Simulation summary

r²SCAN run on GeSiTi (Fdd2, #43) finished: interband ε_2 at 3 eV = 21, interband ε_2 at 5 eV = 18
r²SCAN run on La4CoIn3 (P4/mmm) finished: interband ε_2 at 3 eV = 12, interband ε_2 at 5 eV = 6.5
r²SCAN run on AsPd2Te (P-6m2, #187) finished: interband ε_2 at 0.5 eV = 113, interband ε_2 at 0.75 eV = 79, interband ε_2 at 1 eV = 43, interband ε_2 at 1.25 eV = 26, interband ε_2 at 1.5 eV = 20, interband ε_2 at 2 eV = 13
r²SCAN run on MoRhIr4 (Cmmm) finished: interband ε_2 at 0.5 eV = 132, interband ε_2 at 0.75 eV = 112, interband ε_2 at 1 eV = 77, interband ε_2 at 1.25 eV = 68, interband ε_2 at 1.5 eV = 61, interband ε_2 at 2 eV = 45
r²SCAN run on BNb5Si3 (P6_3/mcm, #193) finished: interband ε_2 at 0.5 eV = 73, interband ε_2 at 0.75 eV = 65, interband ε_2 at 1 eV = 43, interband ε_2 at 1.25 eV = 34, interband ε_2 at 1.5 eV = 25, interband ε_2 at 2 eV = 22
r²SCAN run on Pt2ZrAl (P63/mmc) finished: interband ε_2 at 3 eV = 19, interband ε_2 at 5 eV = 9.8
r²SCAN run on ThCr2Si2-type KNi2Se2 finished: interband ε_2 at 0.5 eV = 8.0, interband ε_2 at 0.75 eV = 11, interband ε_2 at 1 eV = 6.8, interband ε_2 at 1.25 eV = 4.0, interband ε_2 at 1.5 eV = 6.2, interband ε_2 at 2 eV = 5.4
r²SCAN run on Ti2Rh5Sn (Pbam) finished: interband ε_2 at 3 eV = 32, interband ε_2 at 5 eV = 8.6
r²SCAN run on Rh3SiSr2 (R-3m, #166) finished: interband ε_2 at 3 eV = 8.8, interband ε_2 at 5 eV = 6.4
r²SCAN run on TaVCrRu (P4mm) finished: interband ε_2 at 3 eV = 28, interband ε_2 at 5 eV = 13
r²SCAN run on Ca2Ni3Si2 (Pmma, #51) finished: interband ε_2 at 3 eV = 7.7, interband ε_2 at 5 eV = 5.6
r2SCAN+rVV10 run on As3Bi2Sn (I4/mmm, #139) finished: interband ε_2 at 3 eV = 5.3, interband ε_2 at 5 eV = 1.1
r²SCAN run on Ba2IrPt3Sb4 (P-4m2, #115) finished: interband ε_2 at 3 eV = 8.1, interband ε_2 at 5 eV = 8.5
r²SCAN run on Fe2MoRh5 (I4/mmm, #139) finished: interband ε_2 at 0.5 eV = 87, interband ε_2 at 0.75 eV = 70, interband ε_2 at 1 eV = 92, interband ε_2 at 1.25 eV = 82, interband ε_2 at 1.5 eV = 67, interband ε_2 at 2 eV = 55
r²SCAN run on Zr2PdPt9 (P4/mmm) finished: interband ε_2 at 0.5 eV = 69, interband ε_2 at 0.75 eV = 41, interband ε_2 at 1 eV = 32, interband ε_2 at 1.25 eV = 27, interband ε_2 at 1.5 eV = 33, interband ε_2 at 2 eV = 37
r²SCAN run on BaCa4Si3 (P4/mmm) finished: interband ε_2 at 3 eV = 11, interband ε_2 at 5 eV = 6.6